Calculated properties

Calculations on randomly distributed Si_Ru substitutional defects in Ru (#194) (concentration of 6.2 per 100 host sites) with DFT (PBEsol) yield a root-mean-square displacement of the atoms from their lattice sites of 0.03 Å and a largest principal strain against the perfect crystal at equal volume (in any cell, uncertain by up to 2 points) of 0.3 %.
With DFT (PBEsol), we obtain for randomly placed Zr vacancies in Al3Zr (I4/mmm) (D023 structure, 2.9 per 100 lattice sites, or 12% of the Zr sites) a root-mean-square displacement of the atoms from their lattice sites of 0.06 Å and a largest principal strain against the perfect crystal at equal volume (in any cell, uncertain by up to 2 points) of 0.4 %.
Calculations on a random distribution of interstitial carbon in Mo (#229) (concentration of 3.0 per 100 host sites) with DFT (PBEsol) yield a root-mean-square displacement of the atoms from their lattice sites of 0.12 Å, a largest principal strain against the perfect crystal at equal volume (in any cell, uncertain by up to 2 points) of 0.6 % and a mean number of Mo neighbors of an interstitial of 6.
With DFT (PBEsol), we obtain for randomly distributed Si_Pt substitutional defects in PtSi (#62) (c = 6.0/100 per lattice site, or 12% relative to Pt sites only) (remark: the perfect host distorts too; part may come from the host's own distortion; many defects may have changed form on relaxing) a root-mean-square displacement of the atoms from their lattice sites of 0.21 Å and a largest principal strain against the perfect crystal at equal volume (in any cell, uncertain by up to 2 points) of 2.5 %.